| crystal | symmetry | case | method | remark | result |
|---|---|---|---|---|---|
| Be2Ir3Pr | No. 191 | - | r2SCAN | - | crystallographic density Dx 13.63 g/cm³; ΔE vs. competing phases -1 meV atom⁻¹; electronic DOS g(EF) 0.52 per eV per atom |
| Sr4CaGe3 | I4/mcm | - | G₀W₀@r2SCAN | - | hot-electron lifetime at 2 eV (G0W0) 10.9 fs; single-shot GW inelastic MFP of excited electrons at 2 eV 2.2 nm; single-shot GW inelastic MFP of excited electrons at 5 eV 0.4 nm; quasihole lifetime at 2 eV from one-shot GW 2.9 fs; inelastic scattering length of holes at 2 eV in the G0W0 approximation 0.8 nm |
| ZnBe2Zr2 | No. 127 | spin-orbit: if heavy | r2SCAN | - | smallest principal value of the phonon-limited resistivity tensor at 300 K 64.11 μΩ cm; ratio of the resistivity along the least conductive direction to that along the most conductive 1.62; r2SCAN Ziman electron-phonon resistivity at 77 K, SOC-corrected where applicable 12.58 μΩ cm; d ln ρe-ph/dT at T = 300 K (r2SCAN, SOC-corrected where applicable) 0.390 % per K; Drude momentum relaxation time of electrons at 300 K in r2SCAN, with any spin-orbit coupling correction included 17.7 fs; unscreened plasma frequency (r2SCAN, spin-orbit corrected where applicable) 1.79 eV |
| Nb2Se2S | P21/m | - | PBEsol | - | smallest principal value of the phonon-limited resistivity tensor at 300 K 148.15 μΩ cm; ratio of the resistivity along the least conductive direction to that along the most conductive 6.52; Ziman resistivity ρe-ph at T = 77 K 47.91 μΩ cm; phonon-limited temperature coefficient of resistivity α (300 K) 0.350 % per K; Drude relaxation time at 300 K 4.7 fs; PBEsol plasma energy 2.08 eV |
| Ga2ZnZr | No. 123 | - | linear response in r2SCAN | - | electron-phonon coupling constant 0.23 |
| BeHg4Se5 | No. 82 | start: HSE06 | GW (G₀W₀@HSE06) | - | calculated band gap 0.81 eV |
| CuNb4Si | No. 124 | - | r2SCAN | - | bulk modulus 193 GPa |
| L10 TiGa | P4/mmm | (100) surface | r2SCAN | - | work function Φ 4.49 eV |
| MoHg3O6 | No. 2 | - | r2SCAN+rVV10 | - | magnetization M 0.00 μB/atom |
| PtLa2O4 | No. 139 | gap: HSE06 | an index that was given by hand | with an index that was given by hand | mask ΔBF between two pitches 15.2 nm; thickness giving an optical density (OD) of 3 at a wavelength of 193 nm 126 nm; thin-film extinction coefficient (k) at λ = 193 nm 0.83 |
| OsSi | Pm-3m | (210) surface | r2SCAN | - | work function Φ 4.85 eV |
| (103)-oriented In5Ag2Sr surface | No. 71 | - | r2SCAN | - | surface energy per unit area 0.48 J/m2 |